## cubic Laves phase Zn$_{2}$Zr, Ta dopant on a Zr site (Ta$_\text{Zr}$), 1 out of 8
PET-OMat-S (machine-learned potential) results
substitutional energy: 0.84 eV

## trigonal Ge$_{2}$Pd$_{6}$Si in P3, Al dopant on a Ge site (Al$_\text{Ge}$) (9-fold site), 1 out of 6
GGA-PBEsol results
substitutional energy: -0.49 eV

## SnSi4C5 in P3m1, Bi substituting for Sn, 1 in 4
GGA-PBEsol results
substitutional energy: 2.99 eV

## hexagonal MoSSe in P$\bar{6}$m2, As dopant on a Se site (As$_\text{Se}$), +2% biaxial strain in the (0001) plane, 1/8 doping
DFT-LDA results
remark: doubtful: it includes the strain energy of another functional's geometry
substitutional energy: 1.52 eV